Simulation summary

[rev-vdW-DF2] step SiH4* + F* → SiH3* + HF* on TaSi2(10-12) with Si termination (remark: the surface itself rearranges; the barrier may be far too high, as the path may not begin at the reactant's lowest pose): Si–H distance in the transition state, breaking bond = 2.04 Å, r(H···F) of the newly forming bond in the transition structure = 1.21 Å, modulus of the imaginary harmonic frequency of the transition structure on a rigid slab = 1011 cm⁻¹, net Bader charge of the adsorbate at the transition state = -1.19 e, ΔE_ZPE‡ for the forward reaction = -0.13 eV
[ωB97M-V//ωB97X-D3(BJ)] gas-phase dissociative ionization e⁻ + GaMe2Et → GaMeEt + CH3⁺ + 2 e⁻ (remark: not checked against measurements): thermochemical reaction threshold ΔE(0 K) = 12.95 eV
[PBE0-D3(BJ)] gaseous B(NEtMe)3: B-N bond distance, center to ligand = 1.437 Å, IAO net atomic charge on the central boron atom = 0.35 e, net Bader charge on the B center = 2.24 e
[r2SCAN+rVV10] clean Ru(0001), NH3 adsorbed on a full inhibitor layer of (dimethylamino)trimethylsilane (bound by SiMe3(NMe2) → SiC5H14N* + ½ H2; 1.9 per nm²), 1.57 nm² cell: μ_cell(after adsorption) − μ_cell(before adsorption), positive for the positive end outward = 0.16 e Å, ΔWF upon adsorption = -0.20 eV, zero-point energy correction to the adsorption energy = 0.12 eV, adsorption entropy ΔS_ads at 250 °C and 1 bar, harmonic approximation = -150 J/(mol K)
[scalar-relativistic Hartree-Fock] isolated neutral N–Ca atom pair, lowest electronic state found, head-on collision, by centre-of-mass energy (remark: not checked against measurements): r_min at 3 eV = 1.630 Å, r_min at 10 eV = 1.259 Å, r_min at 30 eV = 0.978 Å, r_min at 100 eV = 0.742 Å, r_min at 1000 eV = 0.3391 Å, r_min at 3000 eV = 0.2062 Å
[r2SCAN+rVV10] initially clean Ag(111) after adsorption of 3.5 I atoms per nm², 0.86 nm² cell: mean q_Bader of added I (fcc hollow, bonded to 3 Ag) = -0.31 e, average d(I–Ag) (added I at fcc site, bound to 3 Ag) = 2.886 Å
[r2SCAN+rVV10//rev-vdW-DF2] reaction Ni(acac)* → Ni(CH3C(O)CHC(CH2)O)* + H* on Ni/Si-terminated NiSi(010) (axes b < a < c), acac: acetylacetonate (remark: this method puts whole depositions too far uphill): energy change of the surface reaction, each species adsorbed on its own = -0.68 eV
[LC-ωPBE-D3(BJ)/SMD//B3LYP-D4] the aqueous cleavage of the Ge-O bond of GeCl3-OGeH3 (a cluster model of GeO2) by acid hydrolysis with H3O⁺, 3 further explicit waters, etchant at 1 mol/L, associative path (remark: this method missed its lab check; in ωB97M-V/SMD it lies below a neighboring minimum, so is no barrier from that side): ΔG of TS2 vs. separated reactants (H transfer, 25 °C) = 62.2 kJ/mol, ΔG‡ for H transfer via TS3 measured from the separated reactants at 25 °C = 60.5 kJ/mol
[HSE06 on r2SCAN geometries] amorphous In-Ga-Zn oxide (In:Ga:Zn = 4:2:3), Zn atom (bonded to 4 O; 3.76 Å from the defect) at an O vacancy holding one H (charge +1; as H on metal; the missing O was bonded to 3 In and 1 Zn; nearest metals In at 1.9 Å, Zn at 2.0 Å, In at 2.5 Å, In at 3.1 Å and Zn at 3.5 Å) (remark: such values missed their lab check; a learned potential made the glass): ⁶⁷Zn quadrupolar coupling constant C_Q = 9.8 MHz
[LDA on r2SCAN geometries] GaSb in F-43m, slip by 1/2[1-10] on (111), in the shuffle set, under 2% compressive biaxial strain in the plane (remark: not checked against measurements): unstable stacking fault energy γ_usf with in-plane relaxation also allowed = 740 mJ/m²
[HISS] H added to a threefold-coordinated C atom (bonded to three Si) near the interface of SiO2 with the polar surfaces of 4H-SiC, 0.9 Å into the 4H-SiC from interface 2, the C face, (000-1), of 4H-SiC against SiO2 (remark: one site in one model; a lower structure may be missing; the same calculation in HSE06 missed its lab check): binding energy of H relative to a free H atom (positive if bound), charge state 0 before and after binding = 4.48 eV, H binding energy EB w.r.t. the free atom in the p-type limit (EF at the VBM of 4H-SiC, positive means bound) = 4.48 eV, H removal energy referenced to the free atom at EF = (Ec + Ev)/2 of 4H-SiC (positive if bound) = 4.48 eV, BE w.r.t. free H atom (positive = bound, EF at 4H-SiC CB edge) = 3.07 eV
[rev-vdW-DF2] bare m-HfO2(001) surface, ordered monolayer of the phosphonic acid C12H11O3P (R-PO(OH)2 → RPO3H* + H*, R = biphenyl-4-yl, H* on a surface anion), 2.53 molecules per nm², 2 per cell (remark: not checked against measurements; protons moved, so the layer isn't quite the equation's product; includes a rearrangement of the surface): ΔE_rxn per molecule (vs uncoated surface + gas, negative if favourable) = -4.25 eV, energy change per unit area on reaction of the gas with the uncoated surface (negative if energy is released) = -10.7 eV/nm²